First-principles data

| Formula | Symmetry | Case | Functional | Remark | Result |
|---|---|---|---|---|---|
| gas-phase dissociative ionization e⁻ + IrCp(C2H4) → Ir(C2H4) + Cp⁺ + 2 e⁻ | - | - | PBE0-D3(BJ)//ωB97X-D3(BJ) | not checked against measurements | thermodynamic threshold energy at 0 K 12.13 eV |
| Si(100)-(2×1), with one Cl on each dimer atom | - | etch step (*Si)2(*SiCl)SiCl + HCl(g) → (*Si)(*SiCl)SiCl2 + *SiH (HCl breaking the Si-Si back bond; biaxially strained by +2%), 1.23 nm² cell | r2SCAN+rVV10 | its k-points omit Γ, so the gap may be too wide | energy of the highest occupied state of the initial slab, referenced to vacuum -6.37 eV; vacuum-referenced lowest unoccupied eigenvalue of the slab prior to the step -4.92 eV |
| wurtzite Al0.75Sc0.25N with 4.17% Zn and 4.17% Hf on the cation sublattice | - | zero pressure, one Al32Sc12Hf2Zn2N48 SQS, single-domain state | r2SCAN+rVV10 | not checked against measurements | piezoelectric stress constant e33 2.34 C/m2; piezoelectric stress constant e31 -0.71 C/m2; piezoelectric stress constant e15 -0.29 C/m2; effective e31 of a clamped film -2.04 C/m2 |
| amorphous Ga2O3 (a-Ga2O3) | - | Ga atom (bonded to 5 O; 3.58 Å from the defect) at an O vacancy holding one H (charge -1; as H on metal; the missing O was bonded to 3 Ga; nearest metals Ga at 1.3 Å, Ga at 1.6 Å, Ga at 2.6 Å, Ga at 3.5 Å and Ga at 3.5 Å) | LAK on r2SCAN geometries | such values missed their lab check; a learned potential made the glass; metals trap two of the electrons, and in HSE06 such forms are almost never as stable as charge +1 | nuclear quadrupole coupling constant C_Q of ⁷¹Ga -11.3 MHz |
| hydrogen impurity in the Σ = 5 (001) twist grain boundary of bcc molybdenum | - | boundary loaded with 1.01 solute atoms per nm² | RPBE | the same calculation in r2SCAN missed its lab check | segregation energy at the most favorable segregation site, referenced to the lowest-energy bulk Mo site (negative means segregation is favorable) -0.87 eV |
| tetragonal (P42/nmc) HfO2 co-doped with La on 6.25% and Gd on 6.25% of the cation sites, with compensating vacancies on 3.12% of the O sites | - | zero external stress, random alloy modelled by one Hf28La2Gd2O62 SQS | hybrid DFT (HSE06) | not checked against measurements; the tetragonal cell is distorted, and is tetragonal only on average | mean electronic dielectric constant 4.37 |
| the third transition state in the aqueous cleavage of the Ge-Ge bond of Ge(GeH3)2F-GeH3 (a cluster model of germanium) by HF2⁻ | - | 3 further explicit waters, etchant at 1 mol/L, associative path; at this point: H transfer | ωB97M-V/SMD//B3LYP-D4 | - | central Ge atomic charge (IAO) 1.01 e; intrinsic atomic orbital (IAO) charge of the departing germanium -0.23 e |
| amorphous In-Ga-Zn-O (In:Ga:Zn = 4:1:1) | - | Zn atom (bonded to 5 O at 2.02 to 2.22 Å) (the higher in coupling of 2 such), pristine structure from quench run 4 | HSE06 on r2SCAN geometries | such values missed their lab check; a learned potential made the glass | C_Q(⁶⁷Zn) 15.8 MHz |
| gas-phase fragmentation of the SnI⁻ anion to Sn⁻ and atomic I | - | - | ωB97M-V//ωB97X-D3(BJ) | not checked against measurements | energy of dissociation at 0 K 3.03 eV |
| the gas-phase reaction InMe2Cl + NH3 → InMeCl(NH2) + CH4 | - | - | ωB97M-V//PBE0-D3(BJ) | not checked against measurements; the barrier from the reactants' complex may be much higher | single-step enthalpy barrier at 298 K from separated reactants 86.2 kJ/mol; one-step free-energy barrier at T = 298 K and p = 1 bar, measured from the isolated reactants 129 kJ/mol; one-step free-energy barrier at T = 500 K and p = 1 bar, measured from the isolated reactants 159 kJ/mol; one-step free-energy barrier at T = 700 K and p = 1 bar, measured from the isolated reactants 188 kJ/mol |
| bare RuAl(110) | - | surface Ru atom (bonded to 6 Al and 4 Ru, and to 2 C and Ru of the adsorbate; 0.3 Å above the adsorbate-free surface's top heavy atom) beside reacted RuCp2 (split into C10H9Ru (on Al and Ru) and H (on Ru)), coverage 1.00 per nm² | PBEsol ΔSCF on r2SCAN+rVV10 geometries | its lab check passed, but had no case like this; its calibration, in a metal, may not carry over; other products may be lower | Ru 3d5/2 BE (vs. E_F, one-point calibration to experiment) 279.12 eV |
| amorphous HfO2 with 6.7 OH per nm² | - | reaction Hf(NEtMe)4 → HfC12H32N4(H)* (in which the surface's O-H bond parts, with what it took from the surface in brackets; Hf(NEtMe)4 = tetrakis(ethylmethylamido)hafnium) at a full inhibitor layer of butanethiol (bound by BuSH + OH* → C4H9S* + H2O; 3.3 per nm²), less one molecule per cell,, 1.19 nm² cell, gas at 10 Pa | transition-state theory on optB88-vdW//r2SCAN+rVV10 | not checked against measurements; from a constrained structure, not a true saddle; one patch of a glass that a learned potential made; with estimated vibrations | log10 of the rate constant from the adsorbed state in s⁻¹ at 250 °C 7.8 |
| V_O defect in the interface region of a-Al2O3 on a-InGa3Zn2O8 | - | 0.3 Å into the amorphous InGa3Zn2O8 from interface 1, total charge 0, reaction: the O vacancy + H2 → 2 H on its cations | RPBE | one path at one site in one model; the products have a lower arrangement; not checked against measurements | formation energy of the final state from the neutral site and gas-phase H2 1.62 eV |
| adsorbate-free Si0.5Ge0.5(001)-(2×1) with its in-plane lattice constrained to that of Si (−2.0%) | - | reaction GeH4(g) → GeH3* + H* (dissociative adsorption) at the two atoms of one dimer (bare Si and bare Si), periodic surface cell, 2.36 nm² | r2SCAN+rVV10 | one random arrangement of the alloy | change in activation energy on including ZPE, with the adsorbed state as the initial state -0.03 eV; change in the transition-state energy on including ZPE, versus separated reactants 0.00 eV; ΔE_ZPE of adsorption, prior to reaction 0.03 eV; zero-point vibrational energy (ZPVE) correction to the reaction energy of the product relative to the separated reactants 0.05 eV |
| dissociation of SiClBr3⁻ into SiClBr2 and Br⁻ in the gas phase | - | - | ωB97M-V//ωB97X-D3(BJ) | not checked against measurements | energy of dissociation at 0 K 1.70 eV |
| 4-layer stack of BN in Ab Bc Ab Bc stacking | - | stacking listed bottom to top, anions in uppercase | optB86b-vdW | not checked against measurements | Δz between the facing atomic planes of layers 1 and 2 (bottom layer = 1) 3.258 Å; Δz between the facing atomic planes of layers 2 and 3 (bottom layer = 1) 3.247 Å; Δz between the facing atomic planes of layers 3 and 4 (bottom layer = 1) 3.256 Å |
| gas-phase reaction Ir(C5Me5)(cod) → Ir(cod) + C5Me5 | - | cod: 1,5-cyclooctadiene | PBE0-D3(BJ) | not checked against measurements | bond dissociation enthalpy at 298 K 464.5 kJ/mol; reaction entropy at 298 K and 1 bar 235 J/(mol K) |
| amorphous InGaZnO4 (a-InGaZnO4) | - | O atom (bonded to 2 In and 2 Zn; 2.69 Å from the defect) at an O vacancy holding one H (charge -1; as H on metal; the missing O was bonded to 1 In and 2 Ga; nearest metals Ga at 1.5 Å, Zn at 1.6 Å, Zn at 2.3 Å, Ga at 2.5 Å and Ga at 3.0 Å) | HSE06 on r2SCAN geometries | such values missed their lab check; a learned potential made the glass; metals trap two of the electrons, and in HSE06 such forms are almost never as stable as charge +1 | nuclear quadrupole coupling constant C_Q of ¹⁷O 2.66 MHz |
| beta-LiPb | Pm-3m | r2SCAN-optimized geometry | r2SCAN + Boltzmann transport with a constant relaxation time | this method missed its lab check on Hall coefficients for a constant mean free path; the lattice has imaginary phonons at 295 K in one or more functionals | ordinary low-field Hall coefficient R_H at 295 K (negative for electrons) -0.092 ×10⁻¹⁰ m³/C |
| decomposition of surface-bound RuCl2(CO) to RuCl(CO)* and Cl* on Ru/Si-terminated CsCl-type RuSi (110) | - | - | rev-vdW-DF2 | the saddle has no imaginary mode on a rigid slab | transition-state Ru–Cl bond length for the bond being broken 3.23 Å; transition-state net Bader charge of the adsorbate -1.32 e; zero-point energy correction to the forward activation energy -0.03 eV |
| clean (0001) facet of Ru | - | reaction Ru(tmm)(CO)3 → Ru(tmm)(CO)3* (between the inhibitors; Ru(tmm)(CO)3 = tricarbonyl(trimethylenemethane)ruthenium) at a full inhibitor layer of ethanol (bound by EtOH → C2H5O* + ½ H2; 5.7 per nm²), less one molecule per cell,, 1.57 nm² supercell, gas pressure 10 Pa | transition-state theory on optB88-vdW//r2SCAN+rVV10 | not checked against measurements; from a constrained structure, not a true saddle; the inhibitors move aside, over an unknown barrier; the top may be a constrained point on the way into the layer; with estimated vibrations | log10 of the net rate per site in s⁻¹ at 150 °C, ignoring competing reactions -3.7; log10 of the net rate per site in s⁻¹ at 250 °C, ignoring competing reactions -3.3; log10 of the net rate per site in s⁻¹ at 350 °C, ignoring competing reactions -3.3 |
| SiO2/4H-SiC structure (polar faces) after nitridation | - | mean line of the regular O atoms inside the amorphous SiO2 in a stack | PBEsol ΔSCF on HSE06 geometries | one small model of the interface | O 1s core-level binding energy referenced to the VBM of 4H-SiC and calibrated against one experimental peak 531.56 eV |
| sapphire (Al2O3) | - | interstitial carbon (C_i), M_tot = 1 μ_B at q = -1, M_tot = 0 μ_B at q = -2 | DD-r2SCAN | - | mass-weighted lattice relaxation ΔQ between the -1 and -2 charge states 3.21 amu^½ Å; largest atomic displacement between the -1 and -2 charge states 0.41 Å |
| pair of neutral Cu and Br atoms in vacuum | - | lab energies for Br on stationary Cu, classical scattering off the repulsive wall of the lowest electronic state found | scalar-relativistic r2SCAN | not checked against measurements | nuclear stopping cross section per target atom at a projectile energy of 226 eV 404 eV Å²; nuclear stopping cross section per target atom at a projectile energy of 677 eV 779 eV Å²; nuclear stopping cross section per target atom at a projectile energy of 2257 eV 1470 eV Å²; nuclear stopping cross section per target atom at a projectile energy of 6772 eV 2260 eV Å² |